DFT results

| Crystal | Space group | Method | Result |
|---|---|---|---|
| SrP | P-62m | r2SCAN meta-GGA | density ρ 3.46 g/cm3; signed distance to the hull of all other phases (positive above) -26 meV atom⁻¹; atomization energy per atom 3.84 eV/atom |
| cubic Ca2Hg3Tl3 | #229 | r2SCAN meta-GGA | density ρ 10.21 g/cm3; signed distance to the hull of all other phases (positive above) 36 meV atom⁻¹; density of states at the Fermi energy 0.53 per eV per atom |